First-principles data

crystal; space group; case; functional; result
ZnCdSn2O6; R3; -; PBEsol; ΔH_f -1.53 eV/atom
MnCo; Pmma; external pressure of 4 GPa; PET-OMAD-S (machine-learned potential); lowest zone-center optical phonon frequency (negative if imaginary) 169.7 cm⁻¹
NaLiTa2S4; P-3m1; under biaxial strain of -1% in the (0001) plane; mBEEF; "strain energy E_s 2.612 meV/atom; ⟨σ_∥⟩ (tension positive) -2.523 GPa"
BeZnTe2; I-42d; -; r2SCAN; hole eff. mass (directional harmonic avg.) 0.275 m0
BaCaCu; P4/nmm; -; HSE06; calculated band gap 0.00 eV
In2Ga2BAs5; I-4m2; +4.5% [110] uniaxial strain; GAM; mean atomic volume 25.1 Å^3/atom
MgLaAg2; R-3m; -; PET-OMAD-S (machine-learned potential); mean atomic volume 23.7 Å^3/atom
NaLi2Zr3Rh3Sn3; Imm2; external pressure of 3 GPa; PBEsol; calculated minimum vertical band gap 1.435 eV
SrZnSi3; I4mm; -; r2SCAN; ΔH_f -0.17 eV/atom
Mg4LaSi3; P4/mmm; -; PET-MAD-S 1.6 (machine-learned potential); "elastic tensor component C44 41.44 GPa; Voigt-Reuss-Hill Poisson ratio ν_VRH 0.222; longitudinal sound speed in the polycrystalline material 6.198 km s⁻¹; transverse elastic wave velocity in the polycrystal 3.705 km s⁻¹; θ_D from elastic constants 440.6 K"
LaAgSSe; R-3m; -; r2SCAN; hole eff. mass (directional harmonic avg.) 1.066 m0
ZrV2N3; P4/nmm; -; r²SCAN+SOC; calculated band gap 0.00 eV